Computed values

Task: estimate the BEEF-vdW result for MgCo6GaC2 [Fm-3m] (uniaxially strained by -3% along [111]).
Answer: mean density of states in a window of roughly ±0.2 eV centred on E_F 0.652 states/eV per atom, spin polarisation near the Fermi level -40.14 % and maximum site-projected spin moment 0.221 μB

Q: What does optB88-vdW give for Ni3Rh3Al2 [Pmmm] (in the unit cell of Pt3Rh3Al2)?
A: The mean density of states in a window of roughly ±0.2 eV centred on E_F is 1.256 states/eV per atom, the spin polarisation near the Fermi level is -7.12 % and the maximum site-projected spin moment is 0.290 μB.

Task: estimate the GGA-PBEsol result for Ti2TaCu3 [Cmmm] (in the unit cell of Ti2TaAl3).
Answer: mean density of states in a window of roughly ±0.2 eV centred on E_F 1.048 states/eV per atom

Task: estimate the r²SCAN result for RhCu4Al5 [C2/m].
Answer: mean density of states in a window of roughly ±0.2 eV centred on E_F 0.261 states/eV per atom

Task: estimate the HSEsol result for NbWIrCu [Pmm2].
Answer: mean density of states in a window of roughly ±0.2 eV centred on E_F 0.471 states/eV per atom and Fermi velocity averaged over the Fermi surface 5.395 10⁵ m/s

Task: estimate the r²SCAN result for TiNb2TaC4 [P2/m] (+3.6% shear, axes [100] and [010]).
Answer: mean density of states in a window of roughly ±0.2 eV centred on E_F 0.326 states/eV per atom, strain energy per atom 9.405 meV/atom and shear stress τ 7.756 GPa

Q: What does LDA give for Ba2Au6SiGe [P4mm] (at 8 GPa) (remark: doubtful: the k-mesh, or the interpolation on it, may be too coarse)?
A: The mean density of states in a window of roughly ±0.2 eV centred on E_F is 0.414 states/eV per atom.

Task: estimate the LDA result for rock-salt HgSe [Fm-3m] (at 3 GPa).
Answer: mean density of states in a window of roughly ±0.2 eV centred on E_F 0.520 states/eV per atom and Fermi velocity averaged over the Fermi surface 7.063 10⁵ m/s